Calculated properties

formula; system; theory; remark; mean reaction energy per molecule [eV]; reaction energy of putting back the most weakly held molecule [eV]
OH-terminated amorphous Al2O3 (7.2 OH nm⁻²); full inhibitor layer of isopropanol (bound by iPrOH + OH* → C3H7O* + H2O), lateral cell area 1.11 nm², 3.6 molecules per square nanometre; ωB97M-V//r2SCAN+rVV10; "r2SCAN+rVV10 missed its lab check on layers' densities and losses; one patch of a glass that a learned potential made; the slab has a lower form"; -0.27; -0.19